We ran LAK + Boltzmann transport with a constant mean free path on YPd₂Si (No. 62) (r2SCAN-optimized geometry, lattice parameters a > b > c) (remark: not checked against measurements) and found that its orbital magnetoresistance with the field perpendicular to the current (three-axis average, field × mean free path = 100 T nm) is 2.4 %, its orbital magnetoresistance with the field perpendicular to the current (three-axis average, field × mean free path = 1000 T nm) is 65 %, its longitudinal orbital magnetoresistance Δρ/ρ at Bℓ = 100 T nm, averaged over three axes is 1.0 % and its longitudinal orbital magnetoresistance Δρ/ρ at Bℓ = 1000 T nm, averaged over three axes is 18 %.
When LaIrIn₅ (No. 123) (structure optimized with r2SCAN) is calculated with HSE06 + Boltzmann transport with a constant mean free path (remark: not checked against measurements), the orbital magnetoresistance with the field perpendicular to the current (three-axis average, field × mean free path = 100 T nm) is 2.2 %, the orbital magnetoresistance with the field perpendicular to the current (three-axis average, field × mean free path = 1000 T nm) is 44 %, the longitudinal orbital magnetoresistance Δρ/ρ at Bℓ = 100 T nm, averaged over three axes is 0.59 % and the longitudinal orbital magnetoresistance Δρ/ρ at Bℓ = 1000 T nm, averaged over three axes is 11 %.